Computed values

At the rev-vdW-DF2 level, 2H-WTe2 (remark: doubtful) shows a ρ_calc of 9.466 g cm⁻³. Measurements on WTe2 (orthorhombic, Pmn21) find a density of 9.43 g/cm³ (298 K).

According to PET-OMat-S (machine-learned potential), GaAlAsSb (P3m1) (+1.6% biaxial strain in the (0001) plane, other dimensions held) has a lowest ω_opt(Γ) (< 0 if imaginary) of 55.51 cm⁻¹.

At the PBE+U level, hexagonal GdRh6Si4 (P-6m2) shows a formation energy from the elements of -0.98 eV per atom.

According to GW (G₀W₀@PBE), trigonal LaYO3 (P3m1) (at 10 GPa) has a computed band-gap energy of 5.68 eV.

According to r²SCAN, trigonal BaSb2O6 (P-31m) has a lowest ω_opt(Γ) (< 0 if imaginary) of 91.84 cm⁻¹.

At the SevenNet-0 (machine-learned potential) level, trigonal NiCuIn (P3m1) shows an atomic volume of 14.6 Å3/atom.

At the PET-MAD-S 1.6 (machine-learned potential) level, Hf2Si3Ge5 (R3m) shows a lowest ω_opt(Γ) (< 0 if imaginary) of -29.79 cm⁻¹.

According to optB86b-vdW, monoclinic Cd2ZnCl6 (C2/m) has a computed minimum vertical band gap of 3.631 eV.

At the r²SCAN level, orthorhombic GaAl2As3 (Imm2) (remark: doubtful) shows an electron band mass of 0.33 m_e.

At the r²SCAN level, GaS (R-3m) (-1% uniaxial strain along [1-100]) (remark: doubtful: it includes the strain energy of another functional's geometry) shows a strain-induced change in total energy of 0.761 meV atom⁻¹.

According to SCAN, Pb2TiSnO6 (I4/m) (remark: doubtful: it includes the strain energy of another functional's geometry) has a formation energy from the elements of -2.11 eV per atom.

At the LDA level, TeCl2 (P42/mnm) shows an atomic volume of 34.1 Å3/atom.